{"formula": "amorphous In-Ga oxide (In:Ga = 1:5)", "case": "Ga atom (bonded to 4 O; 3.53 Å from the defect) at interstitial H (charge +1; as a hydroxyl; nearest metals Ga at 2.3 Å, Ga at 2.5 Å, Ga at 2.6 Å, Ga at 2.7 Å and Ga at 2.9 Å)", "xc": "DFT-r2SCAN", "remark": "not checked against measurements; a learned potential made the glass; without the cell's charged background, about 0.2 eV higher per unit of positive charge; with the core hole its sign may differ", "initial-state ΔBE(Ga 1s) vs. the Ga mean in the defect-free film [eV]": -0.05, "initial-state Ga 1s core-level shift (CLS) from the same atom's binding energy in the pristine structure [eV]": 0.05}
{"formula": "amorphous oxide of In and Zn in the atomic ratio 1:1", "case": "In atom (with a share of the trapped electrons; neighbours O at 2.13, 2.16 and 2.22 Å; nearest metal In at 3.09 Å; 1.66 Å from the defect) at an O vacancy (charge 0; the missing O was bonded to 2 In and 2 Zn; nearest metals In at 1.7 Å, In at 2.0 Å, Zn at 2.1 Å, Zn at 2.5 Å and In at 3.6 Å)", "xc": "DFT-r2SCAN", "remark": "a learned potential made the glass", "change in s-orbital occupation in the atomic sphere relative to the same atom in the defect-free structure": 0.15}
{"formula": "the reactant complex of the gas-phase protolysis Pt(CH3O)(CH3)(cod) + CH3OH → Pt(CH3O)2(cod) + CH4", "case": "singlet; cod: 1,5-cyclooctadiene", "xc": "ωB97X-D3(BJ)", "scissile Pt–C bond distance [Å]": 2.04, "Mayer bond order of the Pt–C bond broken in the reaction": 0.95, "scissile H–O bond distance [Å]": 0.98, "Mayer bond order of the H–O bond broken in the reaction": 0.92, "Pt–O distance (bond formed in the reaction) [Å]": 3.69, "bond order (Mayer) of the Pt–O bond formed on going from reactants to products": 0.03}
{"formula": "O3* dissociation to O2* and O* on the Ir(111) surface with 1.2 preadsorbed EtCp ligands per nm²", "case": "periodic surface cell of 1.61 square nanometres", "xc": "r2SCAN+rVV10//rev-vdW-DF2", "remark": "the same calculation in rev-vdW-DF2 missed its lab check on clean surfaces' barriers; no saddle, as the path falls straight to the products", "energy at the proposed path's maximum minus that of the non-interacting adsorbed products [eV]": 2.22, "maximum energy along the proposed reaction path, relative to the gas-phase reactant [eV]": -3.33}
{"formula": "reaction Co(iPr-amd)2(g) + 2 SiH4(g) → CoSi2(s) + 2 HiPr-amd(g) + 3 H2(g)", "case": "HiPr-amd: N,N'-diisopropylacetamidine, iPr-amd: N,N'-diisopropylacetamidinate", "xc": "rev-vdW-DF2", "remark": "this method missed its lab check, putting depositions too far uphill", "E_elec(products) − E_elec(reactants) [eV]": -3.67, "ΔrG at 200 °C, pi = 1 bar for every gas [eV]": -4.82, "ΔrG at 300 °C, pi = 1 bar for every gas [eV]": -5.08, "ΔrG at 400 °C, pi = 1 bar for every gas [eV]": -5.34}
{"formula": "interstitial B atom in the vicinity of the a-SiO2/a-InGaZnO4 interface", "case": "0.6 Å inside a-SiO2 from interface 2, O coordination number 3 (q = +3) and 3 (q = +1)", "xc": "TASK", "remark": "one site in one model; includes a wider rearrangement of the stack; the defect moves or rebonds away from this site; not converged with the cell's size; an unsure charge correction; the same calculation in HSE06 missed its lab check", "spacing of the (q/q−1) and (q+1/q) charge transition levels, U_eff = ε(q/q−1) − ε(q+1/q), at q = +2 [eV]": -2.87}
{"formula": "amorphous oxide of Ga and Zn in the atomic ratio 1:1", "case": "O atom (neighbours Ga at 1.86 Å (which has 4 O), Ga at 1.88 Å (4 O), Zn at 2.04 Å (4 O); 3.5 Å from the defect) at an O vacancy (charge 0; the missing O was bonded to 2 Ga and 1 Zn; nearest metals Ga at 1.2 Å, Ga at 1.7 Å, Zn at 2.7 Å, Ga at 3.1 Å and Zn at 3.3 Å), broadening of 1 eV, energy axis shifted so the ZnO peak matches experiment", "xc": "LAK with a full core hole on r2SCAN geometries", "remark": "not checked against measurements; a learned potential made the glass", "O K-edge absorption cross section at the 1st of 2 peaks [Mb]": 1.28, "oxygen K-edge photoabsorption cross section at peak 2 of 2 [Mb]": 0.47}
{"formula": "Si-doped GaAlAs2 (P-4m2, 1.4×10²¹ cm⁻³, 12.5% of Ga sites substituted)", "case": "atomically ordered alloy, neutral dopants on a regular lattice, r2SCAN cell of the dopant-free crystal, SOC off", "xc": "HSE06 on r2SCAN geometries", "remark": "not checked against measurements", "free-electron density normalized to the dopant density (n/N_dop)": 1, "computed undoped host band gap [eV]": 1.824}
{"formula": "gas-phase ligand exchange between WOCl4 and In(CH3)3 to form WO(CH3)Cl3 and In(CH3)2Cl", "xc": "ωB97X-D3(BJ)", "singlet TS entropy with respect to the isolated reactants (step 1 of 2, 298 K, 1 bar) [J/(mol K)]": -197.5, "zero-point energy contribution to the transition-state enthalpy relative to the separated reactants (singlet pathway, step 1 of 2) [kJ mol⁻¹]": 6.7}
{"formula": "alpha-quartz SiO2", "sg": "P3221", "case": "Ge on Si's site next to Mg on Si's site, charge -1, spin 1/2, about C1 symmetry, nucleus: O with 1 Ge at 1.74 Å and 1 Mg at 1.97 Å, with the most spin", "xc": "DFT-HSE06", "remark": "HSE06, which gave the structure, may spread the hole too far", "isotropic hyperfine parameter a for ¹⁷O [MHz]": -43.5, "¹⁷O dipolar hyperfine coupling T (A∥ = a_iso + 2T) [MHz]": -86.0, "¹⁷O quadrupole coupling constant [MHz]": 9.06, "asymmetry parameter of the electric-field-gradient (EFG) tensor": 0.70, "spin density integrated over the atom's Voronoi cell [electrons]": 0.560, "s contribution to the site's PAW-sphere spin magnetisation [electrons]": 0.009}
{"formula": "FeNi intermetallic", "sg": "P4/mmm, no. 123", "case": "(001) slab, L1₀, 17.7 Å slab relaxed in a 1×1 surface cell, cleaved between planes 1.77 Å apart, Ni-terminated on one face and Fe-terminated on the other", "xc": "DFT-PBEsol", "work function (on the side cut with Ni outermost) [eV]": 4.72, "work function (on the side cut with Fe outermost) [eV]": 4.84}
{"formula": "bare β-Si3N4(10-10)", "case": "recoil ejection of Si from the surface, Si knocked outward at 0° to the surface normal, starting 0.55 Å below the highest atom, 4 Si-N bonds to the substrate, 1.32 nm² supercell at 0 K", "xc": "r2SCAN+rVV10 on r2SCAN geometries", "remark": "not checked against measurements", "vertical dissociation energy for removing a neutral silicon atom at fixed geometry [eV]": 13.64}
{"formula": "a 6-atom Zn cluster on θ-TaN(0001), with a full layer of NH in the places of the next N", "case": "lowest form found, unreacted with the surface", "xc": "DFT-PBEsol", "remark": "the same calculation in r2SCAN+rVV10 missed its lab check; a larger cell may hold a lower, longer shape; an idealized termination", "detachment energy of one atom to an isolated adatom [eV]": 1.08}
{"formula": "In-Ga-Zn oxide (amorphous, 5:1:3 metal atomic ratio)", "case": "O atom (bonded to 3 In and 1 Zn; 3.05 Å from the defect) at an O vacancy holding two H (charge +2; as one H on metal and a hydroxyl; the missing O was bonded to 2 In, 1 Ga and 1 Zn; nearest metals In at 2.2 Å, Zn at 2.2 Å, In at 2.3 Å, Ga at 2.3 Å and In at 3.4 Å)", "xc": "LAK on r2SCAN geometries", "remark": "such values missed their lab check; a learned potential made the glass", "NQCC C_Q for ¹⁷O [MHz]": -3.16}
{"formula": "elementary step HCOOH* → HCOO* + H* on C2H5-covered Ru(10-15) with 5.9 preadsorbed C2H5 per nm²", "case": "periodic surface cell of 1.35 square nanometres", "xc": "RPBE//rev-vdW-DF2", "remark": "the layer has a lower arrangement that the search missed; the layer rearranges into a higher form than its reference, and a lower one may exist; the search may have missed a lower arrangement of the layer", "difference in gas-referenced transition-state energy between the covered and clean surfaces (covered − clean) [eV]": 1.32}
{"formula": "clean bixbyite In2O3(111) surface", "case": "etch step *OH + *OH → *O + H2O(g) (H2O forming from OH and a neighbouring OH; once the site has reacted with 2 HCl), lateral cell size: 1.78 nm²", "xc": "HSE06-D3(BJ)//r2SCAN+rVV10", "computed gap between the highest occupied and lowest unoccupied levels of the thin slab at the TS, including surface states [eV]": 2.38, "computed gap between the highest occupied and lowest unoccupied levels of the thin slab, surface states included, after the step and loss of any gaseous product [eV]": 2.35, "vacuum-aligned highest occupied level of the product slab, free of gaseous products [eV]": -7.64, "lowest unoccupied orbital energy ε_LUMO of the slab relative to E_vac (post-step, any volatile product removed) [eV]": -5.28}